Simulation summary

Formula & Symmetry & experiment & Method & Result \\
\hline
Cu$_{2}$TaO$_{4}$ (copper tantalum oxide) & P-1 & - & r2SCAN+rVV10 & density 6.81 g/cm³; energy above competing phases 66 meV/atom; cohesive energy 5.84 eV/atom \\
Cu$_{2}$As$_{2}$O$_{7}$ & Fdd2 & Cu2As2O7 (monoclinic): density = 4.67 g/cm³ & r2SCAN+U+rVV10 & density 4.95 g/cm³; energy above competing phases 19 meV/atom \\
Ti$_{5}$Fe$_{2}$C$_{5}$Sb & P4/mmm & - & GGA-PBEsol & density 6.30 g/cm³; energy above competing phases 61 meV/atom; states at Fermi level 0.38 per eV per atom \\
CuAl$_{2}$O$_{4}$ (copper aluminum oxide) & I4$_{1}$/amd & CuAl2O4 (spinel, Fd-3m): density = 4.6 g/cm³ (X-ray density) & r2SCAN+U & density 4.61 g/cm³; energy above competing phases 42 meV/atom \\
Y2Ge & I212121 & - & r2SCAN meta-GGA & density 5.29 g/cm³; energy above competing phases 33 meV/atom; cohesive energy 4.83 eV/atom; states at Fermi level 0.52 per eV per atom \\
TiCu$_{3}$Si$_{3}$ (titanium copper silicide) & P6/mmm & - & r2SCAN meta-GGA & density 5.17 g/cm³; energy above competing phases 187 meV/atom; cohesive energy 4.43 eV/atom; states at Fermi level 0.40 per eV per atom \\
BaGa$_{2}$GeTe$_{5}$ & Pm & - & r2SCAN meta-GGA & density 4.86 g/cm³; cohesive energy 3.14 eV/atom \\
Ga$_{3}$CrTe$_{6}$ (gallium chromium telluride) & C2/m & - & r2SCAN+rVV10 & density 5.69 g/cm³; energy above competing phases 15 meV/atom; cohesive energy 3.17 eV/atom \\
CuCd$_{4}$O$_{5}$ (copper cadmium oxide) & P-1 & - & r2SCAN+U & density 7.93 g/cm³; energy above competing phases 62 meV/atom \\
CrFeGe & P-62m & - & r2SCAN meta-GGA & density 7.27 g/cm³; energy above competing phases 74 meV/atom; cohesive energy 3.98 eV/atom; states at Fermi level 0.56 per eV per atom \\
CuInZrTe$_{4}$ (copper indium zirconium telluride) & C2/m & - & r2SCAN+rVV10 & density 6.02 g/cm³; energy above competing phases 22 meV/atom; cohesive energy 3.87 eV/atom \\
Cu$_{3}$VO$_{5}$ (copper vanadium oxide) & P2/c & - & r2SCAN+U & density 4.83 g/cm³; energy above competing phases 47 meV/atom \\
MgO (magnesium oxide) & P6$_{3}$/mmc & MgO (Fm-3m): density = 3.58 g/cm³ (Irtran 5), cohesive energy = 239 kcal/mol & r2SCAN+rVV10 & density 3.61 g/cm³; cohesive energy 5.32 eV/atom \\
Mo$_{2}$SiO$_{7}$ & C2 & - & r2SCAN+rVV10 & density 4.59 g/cm³; energy above competing phases 57 meV/atom; cohesive energy 6.03 eV/atom; states at Fermi level 0.26 per eV per atom \\
BaYZrPdAu & I4/mmm & - & r2SCAN meta-GGA & density 6.95 g/cm³; energy above competing phases 42 meV/atom; cohesive energy 4.52 eV/atom; states at Fermi level 0.65 per eV per atom \\
B2O3 & C2 & B2O3 (amorphous, vitreous): density = 1.8766 g/cm³ (273 K); B2O3 (phase not stated): cohesive energy = 748.81 kcal/mol (single crystal, 0 K) & r2SCAN+rVV10 & density 1.44 g/cm³; energy above competing phases 87 meV/atom; cohesive energy 6.73 eV/atom \\
Pt3Si & Pnma & density = 17.19 g/cm³ (β, CFe3 type) & r2SCAN meta-GGA & density 17.17 g/cm³; energy above competing phases 72 meV/atom; cohesive energy 5.96 eV/atom; states at Fermi level 0.23 per eV per atom \\
(O2)2Al4(F2)F14 & P-1 & - & r2SCAN+rVV10 & density 2.94 g/cm³; energy above competing phases 27 meV/atom; cohesive energy 4.31 eV/atom \\
Li$_{22}$Cu$_{4}$O$_{13}$ (lithium copper oxide) & C2/m & - & r2SCAN meta-GGA & density 3.00 g/cm³; energy above competing phases 26 meV/atom; cohesive energy 3.98 eV/atom \\
Li$_{4}$Hf$_{2}$TiS$_{6}$ (lithium hafnium titanium sulfide) & P2$_{1}$/m & - & r2SCAN meta-GGA & density 4.84 g/cm³; energy above competing phases 131 meV/atom; cohesive energy 4.72 eV/atom; states at Fermi level 0.20 per eV per atom \\
Cu4Sc4O9 & P21/m & - & r2SCAN+U & density 4.61 g/cm³ \\
Ca$_{3}$RuCu$_{2}$ intermetallic & Pmmm & - & r2SCAN meta-GGA & density 3.97 g/cm³; energy above competing phases 80 meV/atom; cohesive energy 3.39 eV/atom; states at Fermi level 0.64 per eV per atom \\
DyFe4Si2 & Pnnm, orthorhombic & - & r2SCAN meta-GGA & density 7.40 g/cm³; energy above competing phases 20 meV/atom; states at Fermi level 0.42 per eV per atom \\
Zr2SnO6 & P321 & - & r2SCAN+rVV10 & density 5.92 g/cm³; energy above competing phases 84 meV/atom; cohesive energy 6.71 eV/atom \\